Computed values

| Formula | Space group | Method | Remark | ΔEf [eV/atom] |
|---|---|---|---|---|
| monoclinic Ag₄Ni₅ | No. 12 | PET-OMat-S (machine-learned potential) | - | 0.14 |
| tetragonal Sn₄Se₅ | No. 87 | PBEsol+D3(BJ) | doubtful: it includes the strain energy of another functional's geometry | -0.40 |